Simulation summary

HSE06 hybrid DFT gives Ga2O3 (Pnma, No. 62) (on the lattice of Sc2O3) (remark: doubtful: the cells may differ in a second way, such as a distortion that only some of them made, so their differences needn't come from the stated change) a calculated Eg of 2.65 eV. Experiment gives unstrained Ga2O3 (phase not stated) a band gap of 4.6 eV (probably optical gap). SevenNet-0 (machine-learned potential) predicts that Fe3Co4Ga (P4/mmm, No. 123) has a lowest optical phonon frequency at Γ (imaginary shown as negative) of -50.24 1/cm. HISS predicts that Mg3Zr2TiPd6 (Immm, No. 71) has a calculated Eg of 0.00 eV. BEEF-vdW predicts that La2YF3At6 (Cm, No. 8) has a hole effective mass mh* harmonically averaged over directions of 0.575 m₀ and a formation energy referenced to the R3m phases of LaFAt2 and YFAt2 of 3.946 meV/atom.